Computed values

| formula | system | theory | remark | shortest N–H bond [Å] | longest N–H bond length [Å] | internuclear distance of the nitrogen-carbon bond [Å] | bond length between adsorbate N and surface Si [Å] | min. donated HB length (H···Cl) [Å] | perpendicular height above the outermost heavy atom of the adsorbate-free substrate [Å] |
|---|---|---|---|---|---|---|---|---|---|
| (2×1)-reconstructed Si(100) surface with each dimer atom capped by one Cl | N atom (in C4H11N; bonded to 2 H and C, and to Si of the surface; donating 2 H bonds to Cl) of reacted tBuNH2 (bonded to the surface, from which Cl came loose), coverage 0.85 per nm² | r²SCAN+rVV10 | other products may be lower | 1.03 | 1.04 | 1.54 | 1.90 | 2.09 | -0.2 |